DFT results

crystal, method, remark, Au_Cu–V_Cu pair migration barrier along [1-10] [eV], barrier to gold migration by an interstitial or interstitialcy mechanism along [1-10] [eV]
Au transport along the Σ9 (221) symmetric [1-10]-tilt grain boundary in face-centered cubic Cu, RPBE, the same calculation in r2SCAN missed its lab check; may depend on the cell's width, 0.64, 0.47